First-principles data

[HSE06 hybrid DFT] hexagonal Pt4UB in P6/mmm, +0.5% biaxial strain in the (11-20) plane: mean in-plane stress, positive in tension = 1.621 GPa